Within RPA@r²SCAN, hexagonal CaO3Pd (P6_3mc, hexagonal) is found to have a formation energy of -1.46 eV per atom.
Within WC, hexagonal BiSb2Sc3 (P6_3/mmc, hexagonal) (remark: doubtful: it includes the strain energy of another functional's geometry) is found to have a formation energy of -0.91 eV per atom.
monoclinic KTe3 (C2/m, monoclinic) was studied in hybrid DFT (HSE06) (remark: doubtful: it includes the strain energy of another functional's geometry), where its formation energy equals -0.44 eV per atom.
V2CSn (Ama2) was studied in DFT-PBEsol, where its formation energy equals 0.59 eV per atom.